r2SCAN run on CrGa2TeO8 in Cmmm, #65, on the lattice of In2CrTeO8 finished: magnetic moment per atom = 0.17 μ_B/atom
HSE06 run on Zr2Ti2Fe2As3 in Imm2 finished: magnetic moment per atom = 0.59 μ_B/atom
optB88-vdW run on CrNb2CN2 in I4/mmm finished: magnetic moment per atom = 0.27 μ_B/atom
r2SCAN-L run on Rh2CrMg in P4/mmm, #123 finished: magnetic moment per atom = 0.59 μ_B/atom
HSE06 run on AgNi3 in Pmm2, #25 finished: magnetic moment per atom = 0.65 μ_B/atom
N12 run on OsMoKO6 in P-31m, #162 (remark: doubtful) finished: magnetic moment per atom = 0.05 μ_B/atom
SCAN+rVV10 run on Pt3MnLa2As4 in P-4m2, #115, spins ferromagnetic finished: magnetic moment per atom = 0.42 μ_B/atom
N12-SX run on GaAu2Mn in Fm-3m, #225 finished: magnetic moment per atom = 1.06 μ_B/atom
LDA run on VTi2S2Se4 in P3m1, #156 finished: magnetic moment per atom = 0.04 μ_B/atom
r2SCAN run on NbMn2CuO6 in R3, #146 finished: magnetic moment per atom = 0.20 μ_B/atom
PBEsol run on NiCoFe2 in P4/mmm, #123 finished: magnetic moment per atom = 1.93 μ_B/atom
PBEsol run on MoCo2Pt in I4/mmm, at 5 GPa finished: magnetic moment per atom = 0.00 μ_B/atom